Calculated properties

[rSCAN] trigonal CoINiSb (P3m1): mean density of states in a window of roughly ±0.2 eV centred on EF = 0.649 states/eV per atom, average band velocity magnitude at EF = 2.687 10⁵ m/s, spin polarization near the Fermi level = -26.87 %, largest single-site spin moment (m_max) = 1.902 μ_B
[DFT-r2SCAN] tetragonal AgAs₂MnSr (I4̄m2): mean density of states in a window of roughly ±0.2 eV centred on EF = 0.236 states/eV per atom, spin polarization near the Fermi level = 76.15 %, largest single-site spin moment (m_max) = 3.986 μ_B
[DFT-PBEsol] rhombohedral GST-124 (GeSb₂Te₄) (R3̄m), +0.5% (0001) biaxial strain (remark: doubtful): mean density of states in a window of roughly ±0.2 eV centred on EF = 0.336 states/eV per atom
[DFT-PBEsol] tetragonal Co₂Ni₃Ru₃ (P4̄m2): mean density of states in a window of roughly ±0.2 eV centred on EF = 1.487 states/eV per atom, spin polarization near the Fermi level = -20.92 %, largest single-site spin moment (m_max) = 1.216 μ_B
[LDA (VWN)] dhcp copper: mean density of states in a window of roughly ±0.2 eV centred on EF = 0.315 states/eV per atom
[DFT-r2SCAN] RuWCN (P-6m2), at 6 GPa: mean density of states in a window of roughly ±0.2 eV centred on EF = 0.626 states/eV per atom
[DFT-PBEsol] hexagonal LaRu₃Si₂ (P6/mmm): mean density of states in a window of roughly ±0.2 eV centred on EF = 0.950 states/eV per atom
[MS2] B2 CuPd (Pm3̄m) (remark: doubtful): mean density of states in a window of roughly ±0.2 eV centred on EF = 0.695 states/eV per atom
[DFT-PBE] rock salt titanium monocarbide (Fm3̄m), under 4 GPa pressure: mean density of states in a window of roughly ±0.2 eV centred on EF = 0.148 states/eV per atom
[DFT (LDA)] hexagonal NbTe₄Ti (P6̄m2), under 4 GPa pressure: mean density of states in a window of roughly ±0.2 eV centred on EF = 0.870 states/eV per atom
[rev-vdW-DF2] CrPtTe4 (P2/m): mean density of states in a window of roughly ±0.2 eV centred on EF = 0.380 states/eV per atom, spin polarization near the Fermi level = 16.36 %, largest single-site spin moment (m_max) = 2.818 μ_B
[r2SCAN+rVV10] tetragonal CrCuTe₂ (P4̄m2): mean density of states in a window of roughly ±0.2 eV centred on EF = 0.450 states/eV per atom, spin polarization near the Fermi level = 99.20 %, largest single-site spin moment (m_max) = 3.491 μ_B
[DFT-PBE] trigonal Ga₂NSb (P3m1), in the Ga₂NAs lattice (remark: doubtful): mean density of states in a window of roughly ±0.2 eV centred on EF = 0.232 states/eV per atom
[DFT-PBEsol] cubic copper sulphate (CuSO₄) (F4̄3m), under 1.5 GPa pressure: mean density of states in a window of roughly ±0.2 eV centred on EF = 0.924 states/eV per atom, spin polarization near the Fermi level = -99.49 %, largest single-site spin moment (m_max) = 0.612 μ_B [experimental value: CuSO4 (Pnma) at ambient pressure: ordered moment = 0.83 μB (for Cu, 4.2 K)]
[DFT (LDA)] TaRuCoNi (F-43m): mean density of states in a window of roughly ±0.2 eV centred on EF = 1.028 states/eV per atom, average band velocity magnitude at EF = 1.693 10⁵ m/s, spin polarization near the Fermi level = -77.61 %, largest single-site spin moment (m_max) = 1.462 μ_B
[DFT-PBE] MgLiSn (F-43m), +2% uniaxial strain along [111]: mean density of states in a window of roughly ±0.2 eV centred on EF = 0.433 states/eV per atom, average band velocity magnitude at EF = 8.279 10⁵ m/s
[r2SCAN+rVV10] rhombohedral ReSTe (R3m), under 1.5 GPa pressure: mean density of states in a window of roughly ±0.2 eV centred on EF = 0.693 states/eV per atom, average band velocity magnitude at EF = 3.493 10⁵ m/s
[DFT-PBE] monoclinic Co₄HfSi₄Zr (C2/m), strained +1.8% in shear between [001] and [010]: mean density of states in a window of roughly ±0.2 eV centred on EF = 0.535 states/eV per atom, strain energy per atom = 1.805 meV/atom, shear stress = 2.384 GPa
[DFT-PBEsol] orthorhombic TaZn₂ (Cmmm), under uniaxial strain of +0.8% in the [001] direction: mean density of states in a window of roughly ±0.2 eV centred on EF = 0.290 states/eV per atom, strain energy per atom = 0.332 meV/atom, uniaxial stress (tension positive) = 0.981 GPa
[PBE+D3(BJ)] rock-salt LaAs (Fm-3m), -1.2% biaxial strain in the (001) plane (remark: doubtful): mean density of states in a window of roughly ±0.2 eV centred on EF = 0.123 states/eV per atom
[PBE+D3(BJ)] trigonal NbS₂Se₂V (P3m1), under 1.5 GPa pressure: mean density of states in a window of roughly ±0.2 eV centred on EF = 0.609 states/eV per atom, spin polarization near the Fermi level = -6.23 %, largest single-site spin moment (m_max) = 0.769 μ_B
[DFT (LDA)] PdTaNbSe6, sheet, +2.4% biaxial strain in its plane: mean density of states in a window of roughly ±0.2 eV centred on EF = 0.185 states/eV per atom, strain energy per atom = 10.84 meV/atom, average in-plane stress (tensile positive) = 2.090 N/m
[DFT-PBEsol] trigonal As₄CMoW₄ (P3m1), -0.75% (112̄0) biaxial strain: mean density of states in a window of roughly ±0.2 eV centred on EF = 0.458 states/eV per atom, strain energy per atom = 2.418 meV/atom, half-trace of the in-plane stress tensor (compression negative) = -3.507 GPa
[DFT-PBEsol] rhombohedral CTiW (R3m): mean density of states in a window of roughly ±0.2 eV centred on EF = 0.689 states/eV per atom, average band velocity magnitude at EF = 2.683 10⁵ m/s, direction-averaged Drude plasma frequency = 3.233 eV, ħω_p,ab = 3.141 eV, intraband plasma energy for polarisation parallel to the c axis = 3.408 eV, directionally averaged resistivity–mean free path product = 13.18 10⁻¹⁶ Ω m²